Sr6TeSe5 [#12]
functional: r²SCAN+rVV10
rms displacement of Sr along the a axis at 298 K: 0.100 Å
root-mean-square displacement of strontium atoms along b at 298 K: 0.100 Å
r.m.s. amplitude of thermal vibration of Sr along the c-axis at T = 298 K: 0.100 Å
rms displacement of Te along the a axis at 298 K: 0.096 Å
root-mean-square displacement of tellurium atoms along b at 298 K: 0.096 Å
r.m.s. amplitude of thermal vibration of Te along the c-axis at T = 298 K: 0.096 Å

LiGeTaO5 [#14], T = 600 K
functional: DFT (r2SCAN)
κL,a: 3.8 W/m-K
lattice thermal conductivity along the b axis: 2.3 W/m-K
c-axis phonon thermal conductivity kph: 3.6 W/m-K

NbPSe [#71]
functional: DFT (r2SCAN)
maximum phonon energy: 49 meV

ScF3 [Pm-3m], holes
functional: HSE06+SOC
thermopower at 600 K for a doping level of 1e+18 cm⁻³: 878 uV/K
thermopower at 600 K for a doping level of 1e+19 cm⁻³: 680 uV/K
thermopower at 600 K for a doping level of 1e+20 cm⁻³: 482 uV/K
thermopower at 600 K for a doping level of 1e+21 cm⁻³: 283 uV/K

Mg2Al2Se3S2 [P-3m1], at 300 K
functional: r²SCAN+rVV10
median group velocity of heat-carrying phonons along the direction of lowest thermal conductivity: 1.4 km s⁻¹
median τ of heat-carrying phonons along the direction of lowest κ: 61 ps

Ba7Fe(BO3)6 [#148], T = 300 K
functional: r²SCAN+U
remark: metallic, and in good metals electrons carry most of the heat; the lattice part leaves out scattering by electrons, so may be too high
κL: 1.0 W/m-K
lattice thermal conductivity κ_pure of isotopically pure material: 1.0 W/m-K
phonon thermal conductivity for a grain size of 100 nm: 0.90 W/m-K
lattice contribution to the thermal diffusivity: 0.52 mm²/s
isochoric heat capacity Cv: 1.99 MJ/(m³ K)
mode-heat-capacity-weighted average anharmonic linewidth as a percentage of frequency: 3.7

InTi4N2S [#187]
functional: DFT (r2SCAN)
free-carrier plasma frequency: 3.6 eV
vF,rms: 0.36 ×10⁶ m/s
spin-summed Fermi-level DOS: 0.51 per eV per atom
electron-phonon coupling strength: 0.42
transport electron-phonon coupling constant: 0.43
phonon energy at which the cumulative transport electron-phonon coupling reaches half its total: 31 meV

MnAu4 [I4/m]
functional: DFT (PBEsol)
300 K current-weighted mean free path of conduction electrons: 33 nm
current polarization (j_maj − j_min)/(j_maj + j_min): 65 %

SrZnCr2O8 (strontium zinc chromium oxide) [#148]
functional: DFT (r2SCAN)
max. phonon frequency: 993 cm⁻¹
frequency of the highest longitudinal optical (LO) mode at the Γ point: 991 cm⁻¹
mean phonon frequency: 391 cm⁻¹
Debye temperature from the mean phonon frequency: 750 K
largest phonon band gap: 430 cm⁻¹
vibrational zero-point energy: 72.7 meV per atom

titanite-type CaSi2O5 [#15]
functional: DFT (r2SCAN)
Fröhlich polaron constant α of conduction electrons: 1.91
polaron binding energy for electrons: 176 meV
polaron mass for electrons: 0.68 mₑ
Frohlich coupling strength for holes: 4.96
Eb (hole polaron): 484 meV
average LO phonon energy: 89 meV

Na2CrCl4 (sodium chromium chloride) [#14]
functional: r²SCAN+U
rms displacement of Cl along the a axis at 298 K: 0.143 Å
root-mean-square displacement of chlorine atoms along b at 298 K: 0.137 Å
r.m.s. amplitude of thermal vibration of Cl along the c-axis at T = 298 K: 0.139 Å

C6H12MgO14P2 [P-1]
functional: r²SCAN and r²SCAN+rVV10
wavenumber of the highest-lying longitudinal polar phonon: 3667 cm⁻¹

rhombohedral holmium oxide fluoride
functional: DFT (r2SCAN)
Fröhlich polaron constant α of conduction electrons: 4.65
polaron binding energy for electrons: 307 meV
Frohlich coupling strength for holes: 6.70
average LO phonon energy: 62 meV

Mg5TeSe4 [#119], T = 300 K
functional: r²SCAN+rVV10
frequency below which phonons contribute 50% of κL in 100 nm grains: 66 cm⁻¹
frequency below which phonons contribute 90% of κL in 100 nm grains: 114 cm⁻¹

KSnSb (potassium tin antimonide) [#186]
functional: HSE06+SOC
conductivity-to-relaxation-time ratio (undoped, a direction, 300 K): 7.7e-06 ×10¹⁸ per Ω m s
conductivity-to-relaxation-time ratio (undoped, a direction, 600 K): 0.011 ×10¹⁸ per Ω m s
conductivity-to-relaxation-time ratio (undoped, a direction, 900 K): 0.17 ×10¹⁸ per Ω m s
intrinsic electrical conductivity in the c direction divided by the relaxation time at 300 K: 1.3e-05 ×10¹⁸ per Ω m s
intrinsic electrical conductivity in the c direction divided by the relaxation time at 600 K: 0.018 ×10¹⁸ per Ω m s
intrinsic electrical conductivity in the c direction divided by the relaxation time at 900 K: 0.24 ×10¹⁸ per Ω m s

ZnMnGa4S8 (zinc manganese gallium sulfide) [#81], T = 300 K
functional: DFT (r2SCAN)
third-order force as a percentage of the second-order force for classical thermal displacements: 17
Γ_4ph as a percentage of Γ_total for heat-carrying phonons: 8
percentage contribution of tunneling to thermal conductivity: 1